compound	space group	method	result
YbGa2Al2	I4/mmm, #139	r²SCAN	bulk modulus B 71 GPa
Rb2HoYS4	P2/m, #10	r2SCAN+rVV10	NN Ho–S separation 2.75 Å; NN Y–S separation 2.76 Å; NN Rb–S separation 3.29 Å
Fe2Rh5Pd	I4/mmm	r²SCAN	perceptual lightness L* 89; a* -1; CIELAB b* (+ yellow, − blue) 2; metric chroma C*ab 2
La4InTe2Se	P2/m	r2SCAN+rVV10	density of states at the Fermi level with spin-orbit coupling 0.55 per eV per atom
Sb3O2F5	P2/c, #13	r2SCAN+rVV10	me* 1.40 m_0
Sr3PdIn3Ge2	P-62m, #189	r²SCAN	perceptual lightness L* 80; a* 0.00; CIELAB b* (+ yellow, − blue) 10; metric chroma C*ab 10
Nb2O5	P1, #1	r²SCAN	single-crystal elastic constant C44 44.5 GPa; single-crystal elastic constant C55 48.4 GPa; single-crystal elastic constant C66 48.3 GPa; single-crystal elastic constant C14 -1.1 GPa; single-crystal elastic constant C15 1.5 GPa; single-crystal elastic constant C16 -1.8 GPa
Sc2HfZr4Ti	P4/mmm, #123	r²SCAN	absolute value of the spin moment μS at the Ti site (SOC included) 1.12 μ_B